Calculated properties

CuSi (space group Immm)
functional: PBEsol+D3(BJ)
density of electronic states g(E) within roughly 0.2 eV on either side of the Fermi level: 0.255 states/eV per atom
mean carrier speed at the Fermi energy: 8.280 10⁵ m/s

tetragonal ordered Hf₀.₅Zr₀.₅Si (space group P4/mmm), uniaxial [100] strain of +3%, laterally clamped
functional: WC
density of electronic states g(E) within roughly 0.2 eV on either side of the Fermi level: 0.259 states/eV per atom
mean carrier speed at the Fermi energy: 3.788 10⁵ m/s

hexagonal C₂GaNb₄P (space group P6̄m2), at p = 3 GPa
functional: rSCAN
density of electronic states g(E) within roughly 0.2 eV on either side of the Fermi level: 0.355 states/eV per atom

TiNbSb (space group I4mm)
functional: vdW-DF-cx
density of electronic states g(E) within roughly 0.2 eV on either side of the Fermi level: 0.622 states/eV per atom
mean carrier speed at the Fermi energy: 3.650 10⁵ m/s
Voigt–Reuss–Hill shear modulus: 80.64 GPa
Hill-averaged Young's modulus: 204.7 GPa
C11: 228.0 GPa
C12: 109.3 GPa

monoclinic Co₅Ti (space group Cm), -0.75% equibiaxial strain in (010)
functional: DFT (PBEsol)
density of electronic states g(E) within roughly 0.2 eV on either side of the Fermi level: 0.978 states/eV per atom
spin polarisation of the electronic states near the Fermi level: -29.27 %
highest spin magnetic moment among all atomic sites: 1.259 μB
strain energy: 1.168 meV per atom
avg. in-plane stress (+ = tension): -2.267 GPa

tetragonal NbRu₃ (space group I4/mmm), lattice fixed to that of NbAl₃
functional: WC
density of electronic states g(E) within roughly 0.2 eV on either side of the Fermi level: 1.267 states/eV per atom
mean carrier speed at the Fermi energy: 3.761 10⁵ m/s

Bi2RuFeO6 (space group R-3m)
functional: PBEsol+U
density of electronic states g(E) within roughly 0.2 eV on either side of the Fermi level: 0.307 states/eV per atom
spin polarisation of the electronic states near the Fermi level: -95.33 %
highest spin magnetic moment among all atomic sites: 4.191 μB

tetragonal Co₂Hf₂InIr₂Zn (space group P4̄m2)
functional: r2SCAN meta-GGA
density of electronic states g(E) within roughly 0.2 eV on either side of the Fermi level: 0.318 states/eV per atom
spin polarisation of the electronic states near the Fermi level: 40.68 %
highest spin magnetic moment among all atomic sites: 1.199 μB